Q: What does PET-OMat-S (machine-learned potential) give for perovskite-type RbNbO3 [Amm2] (-4.5% biaxial strain in the (001) plane, other dimensions held)?
A: The energy relative to the unstrained structure is 55.88 meV atom⁻¹ and the mean in-plane stress (negative in compression) is -15.15 GPa.

Q: What does SevenNet-l3i5 (machine-learned potential) give for ordered Ga0.4In0.2Al0.4N [No. 160] (-1% (0001) biaxial strain)?
A: The energy relative to the unstrained structure is 3.151 meV atom⁻¹ and the mean in-plane stress (negative in compression) is -5.207 GPa.

Task: estimate the SevenNet-l3i5 (machine-learned potential) result for B27 FeB (+2.4% (001) biaxial strain).
Answer: energy relative to the unstrained structure 9.826 meV atom⁻¹ and mean in-plane stress (negative in compression) 8.116 GPa

Task: estimate the PET-OMat-S (machine-learned potential) result for BaCa2Ti3O9 [No. 65] (+1% (100) biaxial strain).
Answer: energy relative to the unstrained structure 2.493 meV atom⁻¹ and mean in-plane stress (negative in compression) 3.211 GPa

Q: What does Tersoff (force field) give for 10H-SiC [No. 156] (under uniaxial strain of +1.2% in the [1-100] direction)?
A: The energy relative to the unstrained structure is 2.070 meV atom⁻¹ and the axial stress under uniaxial loading (tensile positive) is 5.338 GPa.

Q: What does SevenNet-l3i5 (machine-learned potential) give for WMoO6 [P4/nmm] (+1% biaxial strain in the (001) plane, other dimensions held)?
A: The energy relative to the unstrained structure is 4.235 meV atom⁻¹ and the mean in-plane stress (negative in compression) is 4.565 GPa.

Q: What does DFT-LDA give for GeSb2S4 [No. 160] (under uniaxial strain of +3% in the [11-20] direction)?
A: The energy relative to the unstrained structure is 4.489 meV atom⁻¹ and the axial stress under uniaxial loading (tensile positive) is 2.220 GPa.

Q: What does PBE+D3(BJ) give for BiSbTe3 [No. 160] (under uniaxial strain of +1.5% in the [1-100] direction)?
A: The energy relative to the unstrained structure is 1.076 meV atom⁻¹ and the axial stress under uniaxial loading (tensile positive) is 0.743 GPa.

Q: What does PBE+D3(BJ) give for ordered W0.5Mo0.5Se2 [No. 187] (+1.2% (0001) biaxial strain)?
A: The energy relative to the unstrained structure is 3.782 meV atom⁻¹ and the mean in-plane stress (negative in compression) is 2.603 GPa.

Q: What does PET-MAD-S 1.6 (machine-learned potential) give for NbW2Mo3 [No. 12] (+0.8% (010) biaxial strain)?
A: The energy relative to the unstrained structure is 2.188 meV atom⁻¹ and the mean in-plane stress (negative in compression) is 2.649 GPa.

Task: estimate the GGA-PBEsol result for ordered SnS1.5Se0.5 [No. 44] (+0.75% (001) biaxial strain).
Answer: energy relative to the unstrained structure 0.428 meV atom⁻¹ and mean in-plane stress (negative in compression) 0.498 GPa

Q: What does GGA-PBEsol give for ordered In0.5Ga0.5N [No. 156] ([0001]–[1-100] shear strain: +3.6%)?
A: The energy relative to the unstrained structure is 3.256 meV atom⁻¹ and the τ_shear is 2.158 GPa.